bare RuO2(110), etch step HF(g) → F (on 1 Ru) + H (on 1 O) (HF splitting its H-F bond, starting over Ru and O), 1.18 nm² cell by r2SCAN+rVV10 (remark: not checked against measurements; r2SCAN+rVV10's magnetism here may be an artefact) => energy change from the separated reactants to the product -1.83 eV
amorphous SiO2 with a methylated surface, used as a model of SiOCH, having 2.8 Si-CH3 and 1.4 OH per square nanometer, reaction C-H* + RuO4 → C-(RuO4·H)*, 1.45 nm² surface unit cell by optB88-vdW//r2SCAN+rVV10 (remark: not checked against measurements; one patch of a glass that a learned potential made; the slab may have a lower form) => reaction energy from the separated reactants to the adsorbed products, with the surface annealed -1.23 eV
bare W(110), reaction [CHO2]* + HfCp(NMe2)3 → NMe2* + [CHO2]Hf(C5H5)(NMe2)2* (HfCp(NMe2)3 = (cyclopentadienyl)tris(dimethylamido)hafnium) at a full inhibitor layer of HCOOH (bound by HCOOH → CHO2* + ½ H2; 7.4 per nm²), less one molecule per cell,, 1.48 nm² cell by r2SCAN+rVV10 (remark: not checked against measurements) => ΔE, separated reactants → adsorbed products -0.46 eV
IrCl(CO)3* + AlH3* → Ir(CO)3* + AlH3Cl* on Ir(111) by r2SCAN+rVV10//rev-vdW-DF2 (remark: this method puts whole depositions too far uphill; a bond is so stretched that an adsorbate may be little more than its pieces) => ΔE of reaction with adsorbates at infinite separation -1.24 eV
transfer of one (CH3)3CN ligand from adsorbed Mo((CH3)3CN)2 to the Mo(321) surface (leaving adsorbed Mo((CH3)3CN)) by RPBE//rev-vdW-DF2 (remark: this method puts whole depositions too far uphill) => ΔE of reaction with adsorbates at infinite separation -0.41 eV
bare Ru(0001), reaction [C5H6O2]H* + RuCp2 → [C5H6O2]Ru(C5H5)* + CpH (RuCp2 = bis(cyclopentadienyl)ruthenium) at a full inhibitor layer of acetylacetone (enol) (bound by Hacac → C5H7O2* + ½ H2; 2.5 per nm²), less one molecule per cell,, 1.57 nm² cell by optB88-vdW//r2SCAN+rVV10 (remark: not checked against measurements) => ΔE, separated reactants → separated products -0.24 eV
Al(CH3CH(CH3)O)(CH3)(ad) → Al(CH3)(ad) + CH3CH(CH3)O(ad) on γ-TiAl(110) (Al termination) by RPBE//rev-vdW-DF2 (remark: this method puts whole depositions too far uphill) => ΔE of reaction with adsorbates at infinite separation 0.22 eV
decomposition of adsorbed SiClCH3 to adsorbed CH3 and adsorbed SiCl on the Co(0001) surface by rev-vdW-DF2 (remark: not checked against measurements) => ΔE of reaction with adsorbates at infinite separation 0.10 eV
the reaction cyclo[C(CHCH3)CHCHCHCH]* → cyclo[C(CHCH2)CHCHCHCH]* + H* on Al-terminated RuAl(100) by RPBE//rev-vdW-DF2 (remark: not checked against measurements) => ΔE of reaction with adsorbates at infinite separation 0.48 eV
dissociation of adsorbed Al(CH3)Cl2 into adsorbed Al(CH3)Cl and Cl on the Al/Ni-terminated NiAl(110) surface by RPBE//rev-vdW-DF2 (remark: this method puts whole depositions too far uphill) => ΔE of reaction with adsorbates at infinite separation 0.37 eV
the reaction Co(Cp)* → Co(cyclo[CCHCHCHCH])* + H* on Co/Si-terminated CoSi(100) precovered with 13.7 Si per nm², 1.17 nm² cell by rev-vdW-DF2 (remark: this method puts whole depositions too far uphill; the surface itself rearranges; the layer rearranges into a higher form than its reference, and a lower one may exist) => ΔE of reaction with adsorbates at infinite separation -0.22 eV
a-C:H (36 at.% H, C96H54), reaction C=C + H2O → C(OH)-CH of one molecule with one C=C bond, at one 1.35 Å bond picked for a low transition state, with the attacked C bonded to 3 C, and the double bond's other C to 3 C at angles of 109° and 115° to the bond by PBE0-D3(BJ) on r2SCAN+rVV10 geometries (remark: the same calculation in r2SCAN+rVV10 missed its lab check on reaction energies; the glass is a bond-switching model) => reaction energy ΔE referenced to the isolated molecule and the bare glass, negative if favorable 0.21 eV